Simulation summary

According to GGA-PBEsol, SrIrGe3 in I4mm (-0.75% uniaxial strain along [110]) has a density of states within about 0.2 eV of the Fermi level of 0.336 states/eV per atom, an energy relative to the unstrained cell of 0.408 meV/atom and a uniaxial stress, positive in tension of -0.851 GPa.

According to LDA, FePd2Ag in P4/mmm has a volume of 13.9 Å³ per atom.

At the MACE-MPA-0 (machine-learned potential) level, Fe2CrCSn in P4/mmm (remark: without LO-TO splitting) shows a highest zone-center phonon of 548 cm⁻¹.

At the GGA-PBEsol level, BeNa2F4 in I-42m shows a static dielectric constant of 8.9.

According to GGA-PBEsol, Zr2Mo2CrC5 in R3m (+2% uniaxial strain along [0001], other dimensions held) has a density of states within about 0.2 eV of the Fermi level of 0.356 states/eV per atom, a spin polarisation near the Fermi level of 16.30 %, a largest spin moment on one atom of 1.701 μB, an energy relative to the unstrained cell of 5.780 meV/atom and a uniaxial stress, positive in tension of 8.762 GPa.

According to HSE06+D3(BJ), Pt5SSe4Te5 in P3m1 (+0.5% biaxial strain in the (0001) plane) has a calculated band gap of 0.00 eV.

At the HSE level, PuSbTe in P4/nmm shows a calculated band gap of 0.00 eV.

At the r²SCAN+SOC level, Ta2TiMoSi4 in Pmm2 (+1% uniaxial strain along [010]) shows a density of states within about 0.2 eV of the Fermi level of 0.405 states/eV per atom, an energy relative to the unstrained cell of 0.994 meV/atom and a uniaxial stress, positive in tension of 2.045 GPa.

At the SevenNet-0 (machine-learned potential) level, a 2D sheet of PbFI (remark: without LO-TO splitting) shows a highest zone-center phonon of 240 cm⁻¹.

At the SOGGA level, Zn3CdIr4Rh4Al4 in P-43m (on the lattice of Mg3CdIr4Rh4Al4) shows a calculated band gap of 0.00 eV.

At the r²SCAN+SOC level, ordered Ga0.5Al0.5P in P3m1 shows a volume of 20.4 Å³ per atom.

According to SOGGA, a 2D sheet of GeSeTe (+0.5% biaxial strain in its plane) (remark: without LO-TO splitting) has a highest zone-center phonon of 250 cm⁻¹.

At the HSE level, MnCoFe6Pt2Ni6 in Cm shows a magnetic moment of 1.89 μB per atom.

According to GGA-PBEsol, TiV2Mn in Fm-3m (on the lattice of TiV2Mo) has an elastic Debye temperature of 309.9 K.

According to HSE, Ca4N2Se in Cmcm has a lattice constant a of 3.730 Å, a lattice constant b of 12.25 Å, a lattice constant c of 12.16 Å, a density of 3.196 g/cm³, a mean distance to the nearest neighbour of 2.489 Å and a shortest distance from N to its first shell of neighbours of 2.379 Å.

According to SCAN, MnNiGa4 in P4/mmm has a magnetic moment of 0.55 μB per atom.

At the GGA-PBEsol level, MnV4Co2Pd in I4/mmm shows a calculated band gap of 0.00 eV.

According to rev-vdW-DF2, MoW2S4Se2 in P-3m1 has a volume of 18.7 Å³ per atom.

At the PET-OMat-S (machine-learned potential) level, Sc2TiC2 in C2/m (remark: without LO-TO splitting) shows a highest zone-center phonon of 637 cm⁻¹.

According to r²SCAN, Ag9InSn2 in P-6m2 has a volume of 19.3 Å³ per atom.

According to r²SCAN+D3(BJ), Re3S5Se in P3m1 (remark: doubtful) has a formation energy of -0.35 eV per atom.

At the HSE level, BeZn3Cd6S2Te8 in P1 shows a density of 5.501 g/cm³, a mean distance to the nearest neighbour of 2.548 Å, a lattice constant a of 7.591 Å, a lattice constant b of 7.590 Å, a lattice constant c of 11.55 Å and a mean distance from the Be site to its first shell of neighbours of 2.097 Å.

According to GGA-PBEsol, FeAg12In3 in P4/mmm (remark: without LO-TO splitting) has a highest zone-center phonon of 184 cm⁻¹.

According to RPA@r²SCAN, La2PO2 in I4/mmm has a formation energy of -2.71 eV per atom.